With r2SCAN meta-GGA, we obtain for AuZnGe (F4̄3m) a number of electrons in occupied 4p states per Ge atom of 3.2 and a centroid of the occupied Ge 4p PDOS (E_F = 0) of -3.47 eV.

Calculations on Zr₂Co₃Pt₃ (Pmmm) with r2SCAN meta-GGA yield a density of states at the Fermi energy including spin-orbit interaction of 0.30 per eV per atom and a SOC-corrected cohesive energy of 5.69 eV atom⁻¹.

With r2SCAN meta-GGA, we obtain for Sc₂PS (R3̄m) a calculated E_gap of 0.0 eV.

Calculations on sodalite-type Ca₄Al₆O₁₂S (I4̄3m) with GW (G₀W₀@r2SCAN) yield a calculated E_gap of 6.3 eV.